Calculated properties

When Cs$_2$NaAu$_3$C$_6$N$_6$ [P6$_3$/mmc] is calculated with r²SCAN, the formation enthalpy is -0.14 eV/atom.